Simulation summary

Q: What does transition-state theory on r2SCAN+rVV10 (no better than guessing on published processes) give for the initial uptake of RuO4 after the inhibitor trimethoxy(propyl)silane (100 Pa; a full layer wherever it stays) on clean Ru(0001) compared with amorphous SiO<sub>2</sub> with an OH density of 4.1 nm⁻² (10 Pa precursor partial pressure) (remark: this method missed its lab check on sticking probabilities; first steps on ideal surfaces, not a film's selectivity; one patch of a glass that a learned potential made; the limits are for a further step that takes 1 s or no time; the slab has a lower form; this approach missed its lab check on selectivity; uptake on Ru(0001) may be too high)?
A: The lower limit of log10 of the uptake rate on Ru(0001) over that on SiO2 (150 °C) is 11.3, the lower limit of log10 of the uptake rate on Ru(0001) over that on SiO2 (250 °C) is 10.0, the lower limit of log10 of the uptake rate on Ru(0001) over that on SiO2 (350 °C) is 9.1, the upper limit of log10 of the uptake rate on Ru(0001) over that on SiO2 (150 °C) is 23.4, the upper limit of log10 of the uptake rate on Ru(0001) over that on SiO2 (250 °C) is 22.0 and the upper limit of log10 of the uptake rate on Ru(0001) over that on SiO2 (350 °C) is 21.1.